First-principles data

According to DFT (r2SCAN), orthorhombic ZrRuZn₄ in Cmcm has a calculated band gap of 0.00 eV.

According to hybrid DFT (HSE06), Ruddlesden–Popper Sr₃Zr₂O₇ in Cmc2₁ has a calculated band gap of 5.33 eV.

According to DFT (r2SCAN), Pt6Si5 in P21/m has a calculated band gap of 0.00 eV.

According to hybrid DFT (HSE06), tetragonal CuIn₂AsTe₂ in I4̄m2 has a calculated band gap of 0.61 eV.

According to r2SCANh, orthorhombic Si₂Se in Cmcm has a calculated band gap of 0.59 eV.

According to hybrid DFT (HSE06), ZnGaPS in Pmm2 has a calculated band gap of 1.73 eV.

At the hybrid DFT (HSE06) level, rhombohedral Zn₃Cr₃O₈ in R3̄m shows a calculated band gap of 0.28 eV.

At the hybrid DFT (HSE06) level, monoclinic monocalcium aluminate (CaAl₂O₄) in P2₁/m shows a calculated band gap of 6.89 eV.

At the DFT (r2SCAN) level, cubic Li₃SeF in Pm3̄m shows a calculated band gap of 4.77 eV.

At the DD-r2SCANH with spin-orbit coupling level, defect chalcopyrite zinc gallium telluride in I4̄ shows a calculated band gap of 1.64 eV. When ZnGa2Te4 (I-4) is measured, the band gap is 1.35 eV (defect chalcopyrite, 298 K, structure assignment uncertain).

At the GW (G0W0 from HSE06) level, monoclinic Sn₄S₅ in C2/m (start: HSE06) shows a calculated band gap of 1.50 eV.

According to G0W0 with spin-orbit coupling, monoclinic palladium sulfite (PdSO₃) in P2₁/m has a calculated band gap of 3.19 eV.

According to hybrid DFT (HSE06), monoclinic Sr₈Bi₄O₁₇ in Cm has a calculated band gap of 1.94 eV.

At the hybrid DFT (HSE06) level, orthorhombic Gd₃TaO₇ in Cmcm shows a calculated band gap of 4.83 eV.

At the hybrid DFT (HSE06) level, γ-indium(III) selenide shows a calculated band gap of 1.95 eV. In experiments on it, the band gap is 1.81 eV (γ).

At the hybrid DFT (HSE06) level, rhombohedral La₃YO₆ in R3̄ shows a calculated band gap of 5.38 eV.

According to GW (G0W0 from r2SCAN), P4O3S6 in P21/m has a calculated band gap of 5.25 eV.

According to hybrid DFT (HSE06), calcite-type AlBO3 in R-3c has a calculated band gap of 7.95 eV.

At the hybrid DFT (HSE06) level, orthorhombic ZnAlCrO₄ in Imma shows a calculated band gap of 5.00 eV.

According to hybrid DFT (HSE06), tetragonal Cs₂CoF₅ in P4/mmm has a calculated band gap of 4.10 eV.

According to hybrid DFT (HSE06), monoclinic ScI₂Br in C2/m has a calculated band gap of 2.97 eV.

According to hybrid DFT (HSE06), tetragonal CaB₂C₂ in I4/mcm has a calculated band gap of 1.00 eV.

At the DFT-PBEsol level, Heusler Co₂FeGe in Fm3̄m shows a calculated band gap of 0.00 eV.

According to DD-RSH-CAM with spin-orbit coupling, tetragonal Zn₅TeSe₄ in I4̄m2 has a calculated band gap of 2.43 eV.

According to DD-RSH-CAM with spin-orbit coupling, orthorhombic Sr₂BN₂Cl in Pnma has a calculated band gap of 5.17 eV.

At the DFT (r2SCAN) level, half-Heusler LiMgSb in F-43m shows a calculated band gap of 1.32 eV.

According to hybrid DFT (HSE06), NaSr3SbO6 in R-3c has a calculated band gap of 4.82 eV.

At the DFT (r2SCAN) level, tetragonal Ag₄HfTe₄ in I4̄2m shows a calculated band gap of 1.87 eV.

At the hybrid DFT (HSE06) level, orthorhombic BaCaF₄ in Cmc2₁ shows a calculated band gap of 8.47 eV.

According to r2SCAN+rVV10, tetragonal BaMnC in P4/nmm has a calculated band gap of 0.00 eV.

At the r2SCAN+U level, inverse trirutile V₂WO₆ shows a calculated band gap of 0.98 eV.

According to hybrid DFT (HSE06), orthorhombic ZnAsP in I2₁2₁2₁ has a calculated band gap of 1.28 eV.